{"formula": "loss of one H atom from adsorbed MoO(OH)Br2 to the Mo(111) surface, leaving MoO2Br2* and H*", "xc": "r²SCAN+rVV10//rev-vdW-DF2", "remark": "this method puts whole depositions too far uphill", "reaction energy at infinite separation of the adsorbed species [eV]": -0.93}
{"formula": "splitting of chemisorbed CHCCHCCF2 into adsorbed CCCHCCF2 and a hydrogen adatom on Al-terminated θ-CuAl2(001)", "xc": "optB88-vdW//rev-vdW-DF2", "remark": "not checked against measurements", "reaction energy at infinite separation of the adsorbed species [eV]": 0.46}
{"formula": "reaction TaCp(CO)2* → TaCp(CO)* + CO* on Al-terminated Al3Ta(110)", "xc": "optB88-vdW//rev-vdW-DF2", "remark": "this method puts whole depositions too far uphill", "reaction energy at infinite separation of the adsorbed species [eV]": 0.23}
{"formula": "CHNH2(ads) → NH2(ads) + CH(ads) on F-covered Ir(111), initial F coverage 9.7 atoms nm⁻²", "case": "lateral cell area: 1.03 nm²", "xc": "r²SCAN+rVV10//rev-vdW-DF2", "remark": "not checked against measurements", "reaction energy at infinite separation of the adsorbed species [eV]": 0.35}
{"formula": "otherwise clean silicon (001)-(2×1) surface whose top atomic layer is germanium", "case": "reaction SnH2* → Sn* + H2(g) (elimination from an adsorbed fragment; the group's H leaves with one of its own H atoms) bridging neighbouring atoms of two dimers in one row (Ge and Ge), lateral cell area of 2.36 nm²", "xc": "HSE06-D3(BJ)//r²SCAN+rVV10", "remark": "not checked against measurements; the initial surface has a lower form; the surface rearranged as it relaxed", "ΔE_rxn (separated products) [eV]": -0.23, "surface reaction energy excluding product desorption [eV]": -0.35}
{"formula": "surface reaction cyclo[CH2CH2CH2CH2CH2](ads) → cyclo[CH2CH2CH2CH2CH](ads) + H(ads) on Ru(0001)", "xc": "optB88-vdW//rev-vdW-DF2", "remark": "not checked against measurements", "reaction energy at infinite separation of the adsorbed species [eV]": 0.04}
{"formula": "α-cristobalite SiO2(101) with 4.9 single silanols per nm²", "case": "reaction O-Sn(NMe2)3* → O-Sn(NMe2)(NMeCH2)* + HNMe2 (hydrogen transfer between ligands; following O-H* + Sn(NMe2)4 → O-Sn(NMe2)3* + HNMe2; the grafted Sn is bonded to one O of the surface), 1.63 nm² cell", "xc": "rev-vdW-DF2//r²SCAN+rVV10", "remark": "not checked against measurements; other bonds change too", "ΔE_rxn (separated products) [eV]": -0.04, "surface reaction energy excluding product desorption [eV]": -0.26, "desorption energy of the gaseous product [eV]": 0.22}
{"formula": "dissociation of adsorbed CH3CHC into adsorbed CH2CHC and an adsorbed H atom on Al-terminated γ-TiAl(110)", "xc": "rev-vdW-DF2", "remark": "not checked against measurements", "reaction energy at infinite separation of the adsorbed species [eV]": -0.02}
{"formula": "RuAl(110) bearing 4.0 Cl per nm² on the terrace", "case": "etch step *AlCl + *Cl → AlCl2(g) (the Al is an adatom, and takes Cl from the terrace), A = 1.00 nm² per surface cell", "xc": "RPBE//r²SCAN+rVV10", "remark": "not checked against measurements; its electronic state is in doubt; r2SCAN+rVV10's magnetism here may be an artefact; the open-shell product is less sure", "reaction energy including product desorption [eV]": 2.71, "product desorption energy [eV]": 2.67, "desorption energy of the gas-phase product from its most stable adsorbed configuration found [eV]": 2.65}
{"formula": "the reaction SiI2CH3* → SiICH3* + I* on Si-terminated PtSi(011) (axes b < a < c)", "xc": "rev-vdW-DF2", "remark": "not checked against measurements", "reaction energy at infinite separation of the adsorbed species [eV]": -0.36}
{"formula": "clean (110) facet of W", "case": "reaction Mo(NtBu)2(NMe2)2 → Mo(NtBu)(NMe2)2* + NtBu* (Mo(NtBu)2(NMe2)2 = bis(tert-butylimido)bis(dimethylamido)molybdenum) at a full inhibitor layer of trimethoxy(propyl)silane (bound by Si(nPr)(OMe)3 → SiC5H13O2* + CH2O* + ½ H2; 2.0 per nm²), less one molecule per cell,, slab cell with a surface area of 1.48 nm²", "xc": "r²SCAN+rVV10", "remark": "not checked against measurements; the reference layer relaxed to a lower form", "reaction energy before product desorption, relative to the separated reactants [eV]": -1.56}
{"formula": "bare amorphous Al2O3", "case": "reaction MoCl5 → MoCl4* + Cl*, 1.11 nm² cell", "xc": "r²SCAN+rVV10", "remark": "not checked against measurements; one patch of a glass that a learned potential made", "reaction energy before product desorption, relative to the separated reactants [eV]": -3.22}
{"formula": "loss of one H atom from a ligand of adsorbed Co(acac)2 yielding Co(CH3C(O)CHC(CH2)O)(acac)* and H* on Co(0001)", "case": "acac: acetylacetonate", "xc": "RPBE//rev-vdW-DF2", "remark": "this method puts whole depositions too far uphill", "reaction energy at infinite separation of the adsorbed species [eV]": -0.11}
{"formula": "elementary step SiI3CH2CHCH2* → SiI2CH2CHCH2* + I* on the Si-terminated (011) surface of MnP-type RhSi (axes b < a < c)", "xc": "r²SCAN+rVV10//rev-vdW-DF2", "remark": "not checked against measurements", "reaction energy at infinite separation of the adsorbed species [eV]": -1.66}
{"formula": "loss of one H atom from adsorbed CH3NC(CH3)NC to the Ni(111) surface, leaving CH2NC(CH3)NC* and H*", "xc": "r²SCAN+rVV10//rev-vdW-DF2", "remark": "not checked against measurements", "reaction energy at infinite separation of the adsorbed species [eV]": 0.16}
{"formula": "the reaction CH3CH2C* → CH3CHC* + H* on Mo/N-terminated β-Mo2N(001)", "xc": "rev-vdW-DF2", "remark": "not checked against measurements", "reaction energy at infinite separation of the adsorbed species [eV]": -0.17}
{"formula": "TiO2 in the amorphous state", "case": "reaction Ti-O + HF → Ti-F + H-O of one molecule with one Ti-O bond, for cleavage of one 1.78 Å bond selected for a low transition-state energy, where the attacked Ti has 5 O neighbors and the departing O has 2 Ti neighbors, with an Ti–O–Ti angle of 131°", "xc": "PBE0-D3(BJ) on r²SCAN+rVV10 geometries", "remark": "the same calculation in r2SCAN+rVV10 missed its lab check on reaction energies; a learned potential made the glass; other bonds change too; the search is unsure in glasses with a metal; the attacked bond doesn't fully break; the energy may include a settling of the glass", "energy of the product minus that of the free molecule plus the empty glass [eV]": -0.65}
{"formula": "Si(111) terminated with one H per outermost Si atom", "case": "etch step (*Si)3SiH + H(g) → (*Si)2SiH2 + *Si• (H• breaking the Si-Si back bond), A = 1.15 nm² per surface cell", "xc": "HSE06-D3(BJ)//r²SCAN+rVV10", "remark": "not checked against measurements", "reaction energy from the separated reactants to the product [eV]": -0.75}
{"formula": "the reaction Nb(CH3)Cl2* → NbCl2* + CH3* on Si-terminated NbSi2(10-12)", "xc": "r²SCAN+rVV10//rev-vdW-DF2", "remark": "this method puts whole depositions too far uphill; the surface itself rearranges", "reaction energy at infinite separation of the adsorbed species [eV]": -0.35}
{"formula": "Si46N32C26H28 model of a-SiCN:H at 21 at% H", "case": "reaction Si-C + HF → Si-F + H-C of one molecule with one Si-C bond, one site selected for low TS energy, d(Si–C) = 1.96 Å, attacked Si with 1 N and 3 C neighbors, leaving C with 4 Si, ∠Si–C–Si = 85°, 110°, 132° from the attacked bond", "xc": "r²SCAN on r²SCAN+rVV10 geometries", "remark": "the same calculation in r2SCAN+rVV10 missed its lab check on reaction energies; the glass is a bond-switching model; this glass's gap and easiest reactions may be those of defects", "energy of the product minus that of the free molecule plus the empty glass [eV]": -0.83}
{"formula": "surface reaction RhO(ads) → Rh(ads) + O(ads) on Rh(211)", "xc": "RPBE//rev-vdW-DF2", "remark": "this method puts whole depositions too far uphill", "reaction energy at infinite separation of the adsorbed species [eV]": 0.08}
{"formula": "CH3CH2CH2CH* → CH3CH2CH2C* + H* on Si-terminated TiSi(210) (b < c < a)", "xc": "RPBE//rev-vdW-DF2", "remark": "not checked against measurements", "reaction energy at infinite separation of the adsorbed species [eV]": 0.45}
{"formula": "surface reaction cyclo[CH2CH2CH2CH2CH2CH2CH2CH2](ads) → cyclo[CH2CH2CH2CH2CH2CH2CH2CH](ads) + H(ads) on Cu(111)", "xc": "optB88-vdW//rev-vdW-DF2", "remark": "not checked against measurements", "reaction energy at infinite separation of the adsorbed species [eV]": 1.13}
{"formula": "H atom transfer from adsorbed SiH3CH2CHCH2 to the Si-terminated CoSi2(111) surface, leaving SiH2CH2CHCH2*", "xc": "rev-vdW-DF2", "remark": "not checked against measurements", "reaction energy at infinite separation of the adsorbed species [eV]": -1.02}